At the r²SCAN level, Fe<sub>5</sub>Mn<sub>2</sub>SiB<sub>2</sub> (space group P4/mbm) shows a ρλ figure of merit along the worst transport axis of 38.4 ×10⁻¹⁶ Ω m² and a current spin polarization of -14 %. According to r²SCAN, SrNi2Cu3 (space group Cmcm) has a ρλ figure of merit along the worst transport axis of 25.8 ×10⁻¹⁶ Ω m². At the r²SCAN level, Ga<sub>2</sub>In (space group I4/mmm) shows a ρλ figure of merit along the worst transport axis of 8.47 ×10⁻¹⁶ Ω m². At the r²SCAN level, Zn<sub>2</sub>Ni<sub>3</sub>Ca (space group P6/mmm) shows a ρλ figure of merit along the worst transport axis of 17.7 ×10⁻¹⁶ Ω m². According to r²SCAN, SnGa<sub>2</sub>Au<sub>8</sub> (space group C2/m) has a ρλ figure of merit along the worst transport axis of 14.0 ×10⁻¹⁶ Ω m². According to r²SCAN, ZnAgCa<sub>6</sub> (space group I4/mmm) has a ρλ figure of merit along the worst transport axis of 16.4 ×10⁻¹⁶ Ω m². At the r²SCAN level, Pt<sub>3</sub>Mg<sub>2</sub>Y<sub>3</sub> (space group P6<sub>3</sub>/mcm) shows a ρλ figure of merit along the worst transport axis of 25.1 ×10⁻¹⁶ Ω m². According to r²SCAN, Pt<sub>4</sub>PdBa<sub>2</sub>Ge<sub>3</sub> (space group P-4m2) has a ρλ figure of merit along the worst transport axis of 40.7 ×10⁻¹⁶ Ω m².